Task: estimate the transition-state theory on r2SCAN+rVV10 (no better than guessing on published processes) result for the initial uptake of MoO2Cl2 after the inhibitor hexafluoroacetylacetone (enol) (100 Pa; a full layer wherever it stays) on adsorbate-free Mo(110) against non-crystalline Si3N4 with 4.3 NH2 and 4.3 NH per square nanometre (precursor pressure of 10 Pa) (remark: this method missed its lab check on sticking probabilities; first steps on ideal surfaces, not a film's selectivity; one patch of a glass that a learned potential made; the limits are for a further step that takes 1 s or no time; the slab has a lower form; this approach missed its lab check on selectivity; uptake on Mo(110) is rough; uptake on Si3N4 may be too high).
Answer: lower limit of log10 of the uptake-rate ratio Mo(110)/Si3N4 at 250 °C -1.4 and upper limit of the log10 uptake-rate ratio Mo(110)/Si3N4 at 250 °C -0.3